DFT results

Task: estimate the LAK ΔSCF on r2SCAN geometries result for an O atom (neighbours Ga at 1.96 Å (which has 5 O), Ga at 2.07 Å (5 O), In at 2.21 Å (5 O), In at 2.22 Å (6 O); 3.74 Å from the defect) at interstitial H (charge -1; as H on metal; nearest metals Ga at 1.7 Å, Zn at 1.8 Å, Ga at 2.9 Å, Zn at 2.9 Å and Ga at 3.2 Å) in amorphous-phase InGaZnO4 (remark: not checked against measurements; a learned potential made the glass; usually not the lowest form at this charge; without the cell's charged background, about 0.2 eV higher per unit of positive charge).
Answer: O 1s BE shift vs. mean O BE of the defect-free film -0.11 eV

Q: What does B3LYP-D4/C-PCM with 12 explicit outer waters give for the uncharged aqueous species [MoO2(C3H3O4)(OH)(H2O)] (octahedral, singlet, ligand bound by 2 carboxyl O, protonated at carboxyl O; ligand, in any protonation state: malonate)?
A: The dav(Mo–O_carboxyl) is 2.278 Å, the average Mo=O bond length is 1.702 Å, the average molybdenum–hydroxide bond distance is 1.850 Å, the mean Mo–O(H2O) bond length is 2.273 Å, the number of hydrogen bonds accepted from the solute by outer-shell water molecules is 4 and the number of solute–outer water hydrogen bonds with the solute as acceptor is 6.

Task: estimate the a mean-field microkinetic model on optB88-vdW//rev-vdW-DF2 (worse than guessing on published processes) result for Ru-on-Ru(0001) thermal ALD (Ru(CH2CHCH2)2(cod) → N2H4) (doses: 10 Pa for 2 s then 100 Pa for 10 s, with 5 s purges, cod: 1,5-cyclooctadiene) (remark: this model missed its lab check; the model has no sink for the precursor's carbon, so any that stays limits growth; near this end, the cycles swing, perhaps falsely, and their mean is taken).
Answer: onset temperature of the ALD window in a scan from 50 to 400 °C 350 °C

Task: estimate the DD-PBE0 on HSE06 geometries result for interstitial Ag in alpha-quartz SiO2 [P3221] (charge 0, spin 1/2, about C2 symmetry, nucleus: Ag with 4 O at 2.36 to 2.58 Å and 1 Si at 2.46 Å, part of the defect and with the most spin) (remark: this charge is never the stable one).
Answer: Voronoi atomic spin population ρ 0.349 electrons

Q: What does CCSD(T)//PBE0-D3(BJ) give for the gas-phase reaction TeMe(NEt2) → TeMe + NEt2 (remark: not checked against measurements; spin-orbit coupling is treated only roughly)?
A: The enthalpy of bond dissociation at 298 K is 172.5 kJ/mol.

Task: estimate the transition-state theory on rev-vdW-DF2//r2SCAN+rVV10 result for the reaction O-H* + InCp → O-In* + CpH (InCp = (cyclopentadienyl)indium) on amorphous Al2O3 film surface with an areal OH density of 7.2/nm² (1.11 nm² supercell, gas pressure 10 Pa) (remark: this method missed its lab check on sticking probabilities; one patch of a glass that a learned potential made; the adsorbed molecule has a nearly broken bond; the slab has a lower form).
Answer: base-10 logarithm of the per-site net rate in s⁻¹ at 150 °C, assuming no competing reactions 1.5, base-10 logarithm of the per-site net rate in s⁻¹ at 250 °C, assuming no competing reactions 1.3, base-10 logarithm of the per-site net rate in s⁻¹ at 350 °C, assuming no competing reactions 1.1 and base-10 logarithm of the per-site net rate in s⁻¹ at 450 °C, assuming no competing reactions 1.1

Task: estimate the PBEsol on rescaled r2SCAN geometries (VASP) result for interstitial Na at the intrinsic stacking fault on (111) in GaP (gallium(III) phosphide) [F-43m] (charge state +1, relative to its most stable bulk site on the lower-energy side of the polar fault) (remark: not checked against measurements; uncertain by about 0.005 eV from the potential step across the fault).
Answer: defect site energy at a distance of 1.5 Å from the central plane of the fault in the cation-face direction (coordination: 3 P, 3 Ga) -0.529 eV

Task: estimate the ωB97M-V//ωB97X-D3(BJ) result for gaseous Rh(NH2)2 (name: diamidorhodium) (remark: not checked against measurements; a ground state's spin is unsure).
Answer: EA_ad 1.25 eV and vertical electron detachment energy of the anion 1.54 eV